Simulation summary

1. Ti2GaN (P63/mmc): DFT (PBEsol) E_f -1.3 eV per atom
2. TlTeF5 (Pnma, no. 62): r2SCAN+rVV10 E_f -2.2 eV per atom
3. clinoenstatite (MgSiO3) (P21/c): DFT (r2SCAN) E_f -3.1 eV per atom [observed: formation enthalpy = -3091.9 kJ/mol for Mg2Si2O6 (clinoenstatite, 298 K)]
4. cuprite (copper(I) oxide): hybrid DFT (HSE06) E_f -0.5 eV per atom [observed: formation enthalpy = -168.6 kJ/mol (cuprite, 298 K)]
5. Y2CoAl8 (P4/mmm, no. 123): DFT (r2SCAN) E_f -0.4 eV per atom
6. Pt3Sb2 (Ibam): optB86b-vdW E_f -0.3 eV per atom
7. Ag2BeSiS4 (I-4, no. 82): r2SCAN+rVV10 E_f -0.7 eV per atom
8. V2Al (Fmmm, no. 69): DFT (r2SCAN) E_f -0.2 eV per atom